Simulation summary

Q: What does r2SCAN+U give for CaUGe2O7 (space group C2)?
A: The magnetic moment is 0.18 μB/atom.

Q: What does r2SCAN give for MnIr4Al5 (space group P4/mmm)?
A: The magnetic moment is 0.00 μB/atom.

Q: What does r2SCAN give for Sc12FeAl3 (space group Cmmm)?
A: The magnetic moment is 0.12 μB/atom.

Task: estimate the r2SCAN result for SrLa5Zn6 (space group Cmmm).
Answer: magnetic moment 0.07 μB/atom

Task: estimate the r2SCAN+rVV10 result for Na3CrV2Te6 (space group C2/m).
Answer: magnetic moment 0.59 μB/atom

Task: estimate the r2SCAN result for Ti2ZnIn (space group I4/mmm).
Answer: magnetic moment 0.00 μB/atom

Task: estimate the r2SCAN+rVV10 result for Cs2ScPuBr6 (space group Fm-3m).
Answer: magnetic moment 0.70 μB/atom

Task: estimate the r2SCAN result for Sc3Zn2Al (space group Cmmm).
Answer: magnetic moment 0.00 μB/atom

Task: estimate the r2SCAN result for KNa4Pd3F12 (space group Im-3).
Answer: magnetic moment 0.05 μB/atom

Task: estimate the r2SCAN result for V3MoMn2 (space group P4/mmm).
Answer: magnetic moment 0.00 μB/atom

Task: estimate the r2SCAN+U+rVV10 result for Fr6Co2O5 (space group Cm).
Answer: magnetic moment 0.00 μB/atom

Task: estimate the r2SCAN+rVV10 result for CsCdPuS3 (space group Cmcm).
Answer: magnetic moment 0.83 μB/atom

Task: estimate the r2SCAN result for TiFeCoIn (space group F-43m).
Answer: magnetic moment 0.00 μB/atom

Q: What does r2SCAN+rVV10 give for Tl5NpS4 (space group C2/m)?
A: The magnetic moment is 0.39 μB/atom.

Q: What does r2SCAN+U give for Ag6NiF12 (space group R-3)?
A: The magnetic moment is 0.11 μB/atom.

Q: What does r2SCAN give for Cs2Np2O7 (space group C2/m)?
A: The magnetic moment is 0.00 μB/atom.

Task: estimate the r2SCAN result for Rb2SrNp2O7 (space group I4/mmm).
Answer: magnetic moment 0.00 μB/atom

Task: estimate the r2SCAN+rVV10 result for RuBrCl6 (space group C2/c).
Answer: magnetic moment 0.00 μB/atom

Q: What does r2SCAN give for Zr2Co2Pd (space group P4/mbm)?
A: The magnetic moment is 0.00 μB/atom.

Task: estimate the r2SCAN result for TaCo4Pd (space group F-43m).
Answer: magnetic moment 1.05 μB/atom

Q: What does r2SCAN+U give for Li5Ni4AlO10 (space group P1)?
A: The magnetic moment is 0.00 μB/atom.

Q: What does r2SCAN+U give for Rb5Ce2Br12 (space group C2/m)?
A: The magnetic moment is 0.05 μB/atom.

Task: estimate the r2SCAN result for Ca2PuHfN4 (space group P2/m).
Answer: magnetic moment 0.50 μB/atom

Task: estimate the r2SCAN result for FeNiAu (space group Imm2).
Answer: magnetic moment 1.30 μB/atom